rhombohedral Bi2TeI in R-3m
functional: r2SCAN+D3(BJ)
formation energy from the elements: -0.38 eV per atom

hexagonal CaLiAs in P-6m2
functional: r2SCAN
formation energy from the elements: -1.08 eV per atom